| compound | space group | case | functional | mean distance to the nearest neighbour [Å] | distance between the film's outermost nuclei [Å] | shortest distance between two atoms [Å] |
|---|---|---|---|---|---|---|
| WMo3 | Cmmm | (010) face, 8.9 Å film | DFT-PBE | 2.670 | 6.580 | 2.654 |
| manganese ditelluride | Pa-3 | (001) face, 6.3 Å film | DFT-PBEsol | 2.569 | 5.261 | 2.557 |
| α-molybdenum digermanide | - | (100) face, 9.5 Å film | DFT-PBEsol | 2.572 | 8.441 | 2.540 |
| W3Mo2 | Fmmm | (010) face, 6.7 Å film | DFT-PBEsol | 2.661 | 4.305 | 2.656 |
| ZnTlGaO4 | R3m | (11-20) face, 8.5 Å film | DFT-PBEsol | 1.961 | 7.147 | 1.844 |
| HfSnO4 | Cmmm | (100) face, 6.8 Å film | DFT-PBEsol | 2.001 | 6.337 | 1.959 |
| PdSi | P4/nmm | (100) surface, 13.6 Å film | DFT-PBE | 2.456 | 11.69 | 2.413 |
| CrFeSb2 | P-3m1 | (10-10) face, 3.4 Å film | DFT-PBEsol | 2.572 | 2.211 | 2.548 |
| GeSb2Se2Te2 | R-3m | (10-11) face, 3.5 Å film | DFT (r2SCAN) | 2.764 | 3.592 | 2.699 |
| Al6P4SbAs | Cm | (010) face, 11.9 Å film | DFT-PBEsol | 2.381 | 10.40 | 2.330 |
| ZrTaIr2Si2 | Pmn21 | (100) surface, 5.8 Å film | DFT-PBE | 2.486 | 4.208 | 2.294 |
| face-centered cubic palladium | - | (111) face, 17.9 Å film | DFT-PBEsol | 2.740 | 15.69 | 2.739 |
| bronze-phase titanium dioxide | - | (100) face, 17.6 Å film | DFT-PBE | 1.857 | 16.06 | 1.735 |
| strontium nitride fluoride | R-3m | (11-20) face, 3.8 Å film | DFT-PBE | 2.357 | 1.756 | 2.341 |
| Zr4CN | Cmmm | (010) surface, 7.7 Å film | DFT-PBEsol | 2.233 | 6.710 | 2.191 |
| HfZr | P-6m2 | (11-20) surface, 6.3 Å film | DFT-PBEsol | 2.976 | 4.459 | 2.970 |